With Hartree-Fock, we obtain for rhombohedral Ga$_{2}$Al$_{5}$As$_{2}$Sb$_{5}$ (R3m) (+1.2% uniaxial strain along [0001]) a strain energy per atom of 1.677 meV atom⁻¹ and a uniaxial stress (tension positive) of 1.573 GPa.

With DFT (r2SCAN), we obtain for In5AlAs3Bi3 (P3m1) (-1% uniaxial strain along [11-20]) a strain energy per atom of 0.640 meV atom⁻¹ and a uniaxial stress (tension positive) of -0.611 GPa.

With DFT (r2SCAN), we obtain for antifluorite magnesium silicide (+1% biaxial strain in the (111) plane) a strain energy per atom of 1.827 meV atom⁻¹ and an avg. in-plane stress (+ = tension) of 1.361 GPa.

With DFT-PBEsol, we obtain for rhombohedral CaHgCl$_{2}$ (R$\bar{3}$m) (+3.38% shear strain between [0001] and [11-20]) a strain energy per atom of 0.155 meV atom⁻¹ and a shear stress of 0.048 GPa.

With GFN1-xTB (tight binding), we obtain for tetragonal GaAl$_{2}$As$_{3}$ (I$\bar{4}$m2) (-1% uniaxial strain along [001]) a strain energy per atom of 0.318 meV atom⁻¹ and a uniaxial stress (tension positive) of -0.466 GPa.

With CHGNet 0.3.0 (machine-learned potential), we obtain for cubic Sr2Si (Fm-3m) (+1.6% biaxial strain in the (001) plane, other dimensions held) a strain energy per atom of 4.370 meV atom⁻¹ and an avg. in-plane stress (+ = tension) of 1.191 GPa.

Calculations on trigonal ordered Sc$_{0.5}$In$_{0.25}$Ga$_{0.25}$N (P3m1) (+1.6% uniaxial strain along [0001], other dimensions held) with optB88-vdW yield a strain energy per atom of 1.752 meV atom⁻¹ and a uniaxial stress (tension positive) of 2.830 GPa.

Calculations on rhombohedral ordered Sn$_{0.5}$Ge$_{0.25}$Si$_{0.25}$ (R3m) (-1.5% biaxial strain in the (0001) plane) with DFT-PBEsol yield a strain energy per atom of 5.656 meV atom⁻¹ and an avg. in-plane stress (+ = tension) of -2.079 GPa.

With SevenNet-l3i5 (machine-learned potential), we obtain for monoclinic RhCuTe$_{4}$ (P2/m) (-1.6% uniaxial strain along [100]) a strain energy per atom of 0.806 meV atom⁻¹ and a uniaxial stress (tension positive) of -0.633 GPa.

With EAM (force field), we obtain for fcc gold (-3% biaxial strain in the (111) plane) a strain energy per atom of 21.48 meV atom⁻¹ and an avg. in-plane stress (+ = tension) of -7.284 GPa.

With r²SCAN+SOC, we obtain for cubic MgYAuGa (F$\bar{4}$3m) (+2% uniaxial strain along [110]) a strain energy per atom of 2.143 meV atom⁻¹ and a uniaxial stress (tension positive) of 1.670 GPa.

With DFT-PBEsol, we obtain for tetragonal AgCu$_{5}$ (P4/mmm) (-1.5% uniaxial strain along [110]) (remark: doubtful: the k-mesh, or the interpolation on it, may be too coarse) a strain energy per atom of 0.367 meV atom⁻¹ and a uniaxial stress (tension positive) of -0.669 GPa.